## Ag4In2SnSb (#25)
MACE-MPA-0 (machine-learned potential) results
wavenumber of the lowest-lying optical phonon at the Brillouin zone centre (negative if imaginary): 15.78 cm^-1

## ZrWN2 (P-3m1)
MACE-MPA-0 (machine-learned potential) results
wavenumber of the lowest-lying optical phonon at the Brillouin zone centre (negative if imaginary): 104.8 cm^-1

## Hg2SSe (#115)
PET-MAD-S 1.6 (machine-learned potential) results
wavenumber of the lowest-lying optical phonon at the Brillouin zone centre (negative if imaginary): 26.10 cm^-1

## ScNbSi2 (Pmn21), +2.4% biaxial strain in the (010) plane, other dimensions held
DFT (PBEsol) results
wavenumber of the lowest-lying optical phonon at the Brillouin zone centre (negative if imaginary): 144.2 cm^-1

## W3NbGeSi7 (#107)
PET-OMAD-S (machine-learned potential) results
wavenumber of the lowest-lying optical phonon at the Brillouin zone centre (negative if imaginary): 130.7 cm^-1

## Sr2PdO3 (#71), (100) biaxial strain, ε = -0.75%
DFT (r2SCAN) results
wavenumber of the lowest-lying optical phonon at the Brillouin zone centre (negative if imaginary): -106.6 cm^-1

## L12 Ni3Pt
PET-OMat-S (machine-learned potential) results
wavenumber of the lowest-lying optical phonon at the Brillouin zone centre (negative if imaginary): 152.9 cm^-1

## SrP2 (#139)
DFT (PBE) results
wavenumber of the lowest-lying optical phonon at the Brillouin zone centre (negative if imaginary): 134.9 cm^-1

## ZrCo6Si6 (#191)
MACE-MPA-0 (machine-learned potential) results
wavenumber of the lowest-lying optical phonon at the Brillouin zone centre (negative if imaginary): -46.03 cm^-1

## Mg3SSe2 (#164)
PET-MAD-S 1.6 (machine-learned potential) results
wavenumber of the lowest-lying optical phonon at the Brillouin zone centre (negative if imaginary): 95.04 cm^-1

## PdPt2Ni (#47)
EAM (force field) results
wavenumber of the lowest-lying optical phonon at the Brillouin zone centre (negative if imaginary): 72.31 cm^-1

## GeSi2 (#44), at 0.5 GPa
PET-OMAD-S (machine-learned potential) results
wavenumber of the lowest-lying optical phonon at the Brillouin zone centre (negative if imaginary): 95.69 cm^-1